{"formula": "Sn3Ge3Si", "sg": "Imm2, no. 44", "case": "point defect Si_i^{×}, supercell size: 28 atoms", "xc": "rev-vdW-DF2", "density of states within about 0.4 eV of the Fermi energy [states/eV per atom]": 0.198}
{"formula": "aluminum antimonide (AlSb)", "sg": "Cm, no. 8", "case": "(010) surface, 8.0 Å thick film", "xc": "DFT (PBEsol)", "average distance from each atom to its closest neighbor [Å]": 2.692, "distance between the top and bottom atomic planes of the slab [Å]": 8.223, "shortest interatomic distance [Å]": 2.563}
{"formula": "HfB12", "sg": "Fm-3m", "case": "(001) surface, 11.0 Å film", "xc": "r2SCAN meta-GGA", "surface formation energy [J m⁻²]": 3.93}
{"formula": "magnesium scandium arsenide (Mg2ScAs2)", "sg": "P-3m1, no. 164", "xc": "DFT (PBEsol)", "volume [Å³/atom]": 20.4}
{"formula": "hafnium rhodium phosphide (HfRhP)", "sg": "P31m, no. 157", "case": "point defect V_P^{×} (next to 3 Hf and 6 Rh), supercell size: 27 atoms", "xc": "SG4", "density of states within about 0.4 eV of the Fermi energy [states/eV per atom]": 0.477}
{"formula": "In2Al4P5As", "sg": "P3m1, no. 156", "case": "point defect Sn_In (site 1 of 2), 12.5% Sn-doped", "xc": "r2SCAN meta-GGA", "remark": "doubtful: the moment doesn't fit the electron count, so bands are partly filled on this k-mesh", "M_tot per cell [μB]": 0.556, "maximum spin magnetic moment on a single atom [μB]": 0.076}
{"formula": "Ba3MgAg3", "sg": "P-1", "case": "neutral Ba vacancy (7-fold site), 28-atom cell", "xc": "DFT (PBEsol)", "density of states within about 0.4 eV of the Fermi energy [states/eV per atom]": 0.683}
{"formula": "ZrRhSb", "sg": "F-43m", "case": "Hf substituting for Zr, 1 in 8", "xc": "r²SCAN-L", "computed largest gap near EF [eV]": 1.188, "computed gap between the highest occupied and lowest unoccupied levels [eV]": 1.188}
{"formula": "CaAu4Ag2 intermetallic", "sg": "I4/mmm, no. 139", "case": "(101) surface, 12.8 Å thick film", "xc": "HISS", "remark": "doubtful: it includes the strain energy of another functional's geometry", "surface formation energy [J m⁻²]": 0.88}
{"formula": "Ti5C4O", "sg": "Immm", "xc": "DFT (PBEsol)", "formation energy from the elements [eV/atom]": -1.34}
{"formula": "Ba2Sr6Ca intermetallic", "sg": "C2/m, no. 12", "xc": "PET-OMat-S (machine-learned potential)", "formation energy from the elements [eV/atom]": 0.01}
{"formula": "tantalum niobium boride (Ta2NbB6)", "sg": "P-31m, no. 162", "case": "point defect V_B^{×}, supercell size: 27 atoms", "xc": "r2SCAN meta-GGA", "average outward displacement of the defect's nearest neighbors [Å]": 0.018, "maximum atomic displacement in the host lattice [Å]": 0.031}